With DD-PBE0, we obtain for an O vacancy holding one H in amorphous In-Ga oxide (In:Ga = 1:5) (24 sampled sites that can trap electrons, Fermi level at the conduction band minimum) (remark: a learned potential made the glass; not checked against measurements) a fraction of sites with thermodynamically stable charge state -1 of 58 % and a fraction of sites with thermodynamically stable charge state +1 of 42 %. Calculations on an O vacancy holding one H in amorphous Ga2O3 (24 sampled sites that can trap electrons, Fermi level at the conduction band minimum) with DD-PBE0 (remark: a learned potential made the glass; not checked against measurements) yield a fraction of sites with thermodynamically stable charge state -1 of 92 % and a fraction of sites with thermodynamically stable charge state +1 of 8 %.